Simulation summary

With r2SCAN+rVV10, we obtain for a film of IrGe(101) on cubic GeTe(111) a shortest interatomic distance across the interface of 2.39 Å and an interfacial dipole of 0.78 eV.

Calculations on a film of MoC(11-20) on CaNb2O6(100) with r2SCAN+rVV10 yield a shortest interatomic distance across the interface of 2.23 Å and an interfacial dipole of 3.77 eV.

Calculations on Fm-3m ZrN(100) on P63/m Ti3Se4(10-10) with r2SCAN+rVV10 yield a shortest interatomic distance across the interface of 2.00 Å and a ΔΦ (ZrN relative to Ti3Se4) of -1.44 eV.

Calculations on a film of MnGa(110) on CaMg2Sb2(0001) with r2SCAN+rVV10 yield a shortest interatomic distance across the interface of 2.63 Å and an interfacial dipole of 1.23 eV.

Calculations on a film of Rh(111) on AlAs(111)A with r2SCAN+rVV10 yield a shortest interatomic distance across the interface of 2.37 Å and an interfacial dipole of 0.05 eV.

Calculations on a film of HfB12(110) on Cu2O(110) with r2SCAN+rVV10 yield a shortest interatomic distance across the interface of 2.01 Å and an interfacial dipole of 0.08 eV.

Calculations on a film of PdTe(10-10) on WSe2(0001) with r2SCAN+rVV10 yield a shortest interatomic distance across the interface of 3.58 Å and an interfacial dipole of 0.16 eV.

Calculations on Pm-3m ScRh3(111) on Cmc21 Al4CO4(010) with r2SCAN+rVV10 yield a shortest interatomic distance across the interface of 2.07 Å and an interfacial dipole of -0.95 eV.